DFT results

crystal  space group  method  result
Pb3SnO6  No. 148  MACE-MPA-0 (machine-learned potential)  shear modulus (Hill average) 48.90 GPa; Young's modulus (Hill average) 124.9 GPa; elastic constant C11 180.1 GPa; elastic constant C12 83.42 GPa; elastic constant C13 46.28 GPa; elastic constant C33 143.0 GPa
ordered Mg0.75Hg0.25S  No. 215  DFT-LDA  shear modulus (Hill average) 17.90 GPa; Young's modulus (Hill average) 49.02 GPa; elastic constant C11 75.55 GPa; elastic constant C12 56.09 GPa; elastic constant C44 26.89 GPa
Cu2Ga2Sn  No. 164  PET-OMat-S (machine-learned potential)  shear modulus (Hill average) 10.62 GPa; Young's modulus (Hill average) 30.25 GPa; elastic constant C11 90.86 GPa; elastic constant C12 57.18 GPa; elastic constant C13 55.70 GPa; elastic constant C33 83.78 GPa
AuCuZnAl  No. 99  PET-OMat-S (machine-learned potential)  shear modulus (Hill average) 22.14 GPa; Young's modulus (Hill average) 62.29 GPa; elastic constant C11 112.3 GPa; elastic constant C12 106.7 GPa; elastic constant C13 107.2 GPa; elastic constant C33 157.8 GPa